Simulation summary

compound; symmetry; case; theory; remark; result
otherwise H-covered Ge(001)-2×1; -; "reaction SiH2CH3* + H* → SiH2* + CH4(g) (elimination from an adsorbed fragment; the group's CH3 leaves with the other site's H) at neighbouring atoms of two dimers in one row (Ge-SiH2CH3 and Ge-H), 2.56 nm² cell"; HSE06-D3(BJ)//r²SCAN+rVV10 with a ωB97M-V cluster correction; "not checked against measurements; a lower path may exist; a spin crossing wasn't calculated; a state with two lone dangling bonds may have a lower, spin-polarized form"; activation barrier 2.70 eV
SiH3(NiPr2) adsorbed on H-terminated Si(110), with one H on each top Si atom; -; molecular adsorption, coverage 0.80 nm⁻²; r²SCAN+rVV10; -; minimum non-bonding separation of adsorbate Si from surface H 3.08 Å
amorphous In-Ga-Zn-O (In:Ga:Zn = 1:4:1); -; "Ga atom (bonded to 4 O; 2.80 Å from the defect) at interstitial H (charge -1; as a hydroxyl; nearest metals Ga at 2.5 Å, Ga at 2.6 Å, In at 2.8 Å, Ga at 2.8 Å and Ga at 3.6 Å)"; r²SCAN; "not checked against measurements; a learned potential made the glass; metals trap two of the electrons, and in HSE06 such forms are almost never as stable as charge +1; without the cell's charged background, about 0.2 eV higher per unit of positive charge; with the core hole its sign may differ"; "Ga 1s BE shift (initial state only) vs. mean Ga BE of the defect-free film -0.04 eV; change in the atom's initial-state Ga 1s binding energy on introducing the defect -0.12 eV"
HfZrO4; Cmmm; interstitial Ag; r²SCAN with HSE06 band edges; "a lower state may be missing; the carriers may be the host's own; such peaks were too low in GaN"; luminescence peak if a centre of charge +2 captures an electron radiatively 2.61 eV